monoclinic SnNp2Cl8 (C2/m) by r²SCAN+rVV10 → effective hole mass in the layer plane 6.1 m_0, DOS effective mass m*_DOS (holes) 9.5 m_0, Nv at 300 K 7.3e+20 cm⁻³, energy separation to the next valence band of the same spin 0.00 eV, energy separation between the spin-up and spin-down valence-band maxima 1.31 eV
tetragonal Ni5SiSe2 (I4/mmm) by r²SCAN+rVV10 → total magnetic moment per atom 0.00 μB/atom
rhombohedral SrZnC2O6 (R-3) by r2SCAN → bulk-to-shear modulus ratio 2.94, longitudinal speed of sound 5.95 km/s, speed of sound (transverse waves) 2.88 km/s, average sound speed v_avg 3.23 km/s, Debye characteristic temperature 426 K, minimum lattice thermal conductivity 1.3 W/(m·K)
triclinic C16H10CuN12 (P-1) by r²SCAN+rVV10 shifted to the HSE06 gap → real part of the refractive index at 589 nm with the electric field 44° off the a axis 1.61, n (λ = 589 nm, E at 46° to b) 1.90, refractive index at 41° from [001] at a wavelength of 589 nm 2.04
Ba2Pt2In (C2/c) by r2SCAN → shear modulus 22.0 GPa, Young's modulus 58.7 GPa, transverse contraction ratio 0.33, D_calc 9.37 g/cm³, B 57.6 GPa, universal elastic anisotropy index 0.25
monoclinic zinc tungsten oxide (P21/c) by r²SCAN shifted to the HSE06 gap → zero-frequency electronic refractive index 2.40, high-frequency relative permittivity 5.77, refractive index n (λ = 589 nm) 2.54, long-wavelength Δn 0.155, birefringence (λ = 589 nm) 0.160, direct absorption edge (α = 1 μm⁻¹) 2.83 eV; vs experimental value: ZnWO4 (P2/c): refractive index 2.19 (single crystal, at 633 nm)
tetragonal AuAg4Pd4 (I4/mmm) by r2SCAN → Pd 4d partial density of states at the Fermi level per eV per Pd atom 0.43, Ag 4d partial density of states at the Fermi level per eV per Ag atom 0.049, Au 5d partial density of states at the Fermi level per eV per Au atom 0.084
tetragonal AlGa3 (I4/mmm) by r2SCAN → nearest-neighbour bond length d(Ga–Al) 2.81 Å, smallest gallium–gallium separation d_min 2.81 Å